DFT results

compound & symmetry & system & theory & calculated energy band gap [eV] & measured \\
\hline
Al$_{12}$CuPt$_3$ & Im$\bar{3}$m & - & DFT (LDA) & 0.00 & - \\
CsTlClI & P4mm & - & DFT-PBEsol & 2.73 & - \\
O$_6$PbRu$_2$Sr & I$\bar{4}$2m & - & DFT-PBE & 0.00 & - \\
NiRuSi$_2$ (001) surface & P2$_1$ & 4.6 Å film & DFT-PBEsol & 0.00 & - \\
fct FePt (110) surface & - & 3.8 Å film & DFT (LDA) & 0.00 & - \\
Co$_4$Fe$_5$Ni (110) surface & P4/mmm & 7.9 Å film & WC & 0.00 & - \\
η2-AlCu (100) surface & - & 11.0 Å film & WC & 0.00 & bulk AlCu (C2/m): band gap = 0 eV (metallic, no gap) \\
2H-CSi (10$\bar{1}$0) surface & - & 8.0 Å film, hydrogen-capped & HSE06@PBE & 3.98 & bulk CSi (2H, P63mc): band gap = 3.2 eV \\
rock-salt MgS (001) surface & - & 15.5 Å film & DFT-PBE & 2.80 & - \\
PbCdTe2 & R-3m & (11-20) surface, 11.2 Å film & DFT-PBEsol & 0.00 & - \\
zinc-blende GaP & F-43m & - & DFT-PBEsol & 1.50 & band gap = 2.24 eV (sphalerite, 298 K) \\
Bi3SbSn4O14 & R-3m & - & PBE0@PBE & 3.97 & - \\
As$_4$BVZn$_2$ (100) surface & I$\bar{4}$ & 13.4 Å film & PW91 & 0.00 & - \\
BiGe$_2$S$_5$Sb & P3m1 & 2D sheet, 1 layer & HSE06@PBE & 1.09 & - \\
GeO$_4$Sn & Pmn2$_1$ & - & DFT-HSE06 & 2.39 & - \\
rock-salt InN & - & - & DFT-r2SCAN & 0.42 & InN (phase not stated): band gap = 0.7 eV (approximate, revised value) \\